DFT results

According to DFT-PBEsol, randomly located hydrogen interstitial defects (H_i) in Ti [P6₃/mmc] (6.2 for every 100 atomic sites of the perfect crystal) has a minimum H–H nearest-neighbor distance of 2.30 Å, a minimum H–Ti nearest-neighbor distance of 2.01 Å and a minimum Ti–Ti nearest-neighbor distance of 2.77 Å. According to DFT-PBEsol, randomly located hydrogen interstitial defects (H_i) in NiSi [Pnma] (3.1 for every 100 atomic sites of the perfect crystal) has a minimum H–H nearest-neighbor distance of 3.02 Å, a minimum H–Ni nearest-neighbor distance of 1.65 Å, a minimum H–Si nearest-neighbor distance of 1.92 Å, a minimum Ni–Ni nearest-neighbor distance of 2.60 Å, a minimum Ni–Si nearest-neighbor distance of 2.22 Å and a minimum Si–Si nearest-neighbor distance of 2.57 Å. According to DFT-PBEsol, randomly located hydrogen interstitial defects (H_i) in NiSi₂ [Fm3̄m] (12.1 for every 100 atomic sites of the perfect crystal) (remark: many defects may have changed form on relaxing; not fully relaxed) has a minimum H–H nearest-neighbor distance of 2.52 Å, a minimum H–Ni nearest-neighbor distance of 1.53 Å, a minimum H–Si nearest-neighbor distance of 1.52 Å, a minimum Ni–Ni nearest-neighbor distance of 3.58 Å, a minimum Ni–Si nearest-neighbor distance of 2.21 Å and a minimum Si–Si nearest-neighbor distance of 2.34 Å. At the DFT-PBEsol level, randomly distributed substitutional H on N sites in W₂N [I4₁/amd] (3.1 defects per 100 lattice sites, i.e. 9% of the N sublattice) shows a minimum H–H nearest-neighbor distance of 2.79 Å, a minimum H–N nearest-neighbor distance of 2.88 Å, a minimum H–W nearest-neighbor distance of 1.98 Å, a minimum N–N nearest-neighbor distance of 2.76 Å, a minimum N–W nearest-neighbor distance of 2.08 Å and a minimum W–W nearest-neighbor distance of 2.67 Å. At the DFT-PBEsol level, randomly placed H atoms on N sites in HfN [Fm-3m] (12.0 per 100 lattice sites, or 24% of the N sites) shows a minimum H–H nearest-neighbor distance of 3.13 Å, a minimum H–N nearest-neighbor distance of 3.09 Å, a minimum H–Hf nearest-neighbor distance of 2.15 Å, a minimum N–N nearest-neighbor distance of 3.09 Å, a minimum N–Hf nearest-neighbor distance of 2.17 Å and a minimum Hf–Hf nearest-neighbor distance of 3.07 Å. At the DFT-PBEsol level, randomly placed interstitial H atoms in RuAl [Pm-3m] (2.8 per 100 lattice sites) shows a minimum H–H nearest-neighbor distance of 2.45 Å, a minimum H–Al nearest-neighbor distance of 1.83 Å, a minimum H–Ru nearest-neighbor distance of 1.67 Å, a minimum Al–Al nearest-neighbor distance of 2.83 Å, a minimum Al–Ru nearest-neighbor distance of 2.51 Å and a minimum Ru–Ru nearest-neighbor distance of 2.90 Å. According to DFT-PBEsol, randomly placed interstitial H atoms in IrAl [Pm-3m] (2.8 per 100 lattice sites) has a minimum H–H nearest-neighbor distance of 2.10 Å, a minimum H–Al nearest-neighbor distance of 2.08 Å, a minimum H–Ir nearest-neighbor distance of 1.67 Å, a minimum Al–Al nearest-neighbor distance of 2.90 Å, a minimum Al–Ir nearest-neighbor distance of 2.43 Å and a minimum Ir–Ir nearest-neighbor distance of 2.85 Å. At the DFT-PBEsol level, randomly distributed substitutional H on N sites in Mo₂N [I4₁/amd] (12.0 defects per 100 lattice sites, i.e. 36% of the N sublattice) (remark: the perfect host distorts too; even the perfect host changes shape in PBEsol, so it may not keep this structure) shows a minimum H–H nearest-neighbor distance of 2.76 Å, a minimum H–N nearest-neighbor distance of 2.84 Å, a minimum H–Mo nearest-neighbor distance of 1.97 Å, a minimum N–N nearest-neighbor distance of 2.76 Å, a minimum N–Mo nearest-neighbor distance of 2.04 Å and a minimum Mo–Mo nearest-neighbor distance of 2.66 Å. At the DFT-PBEsol level, randomly located hydrogen interstitial defects (H_i) in WSi₂ [I4/mmm] (5.8 for every 100 atomic sites of the perfect crystal) shows a minimum H–H nearest-neighbor distance of 2.03 Å, a minimum H–W nearest-neighbor distance of 1.84 Å, a minimum H–Si nearest-neighbor distance of 1.71 Å, a minimum W–W nearest-neighbor distance of 3.18 Å, a minimum W–Si nearest-neighbor distance of 2.47 Å and a minimum Si–Si nearest-neighbor distance of 2.45 Å. According to DFT-PBEsol, randomly placed interstitial H atoms in CoSi2 [Fm-3m] (2.9 per 100 lattice sites) has a minimum H–H nearest-neighbor distance of 2.47 Å, a minimum H–Co nearest-neighbor distance of 1.47 Å, a minimum H–Si nearest-neighbor distance of 1.90 Å, a minimum Co–Co nearest-neighbor distance of 3.64 Å, a minimum Co–Si nearest-neighbor distance of 2.24 Å and a minimum Si–Si nearest-neighbor distance of 2.51 Å.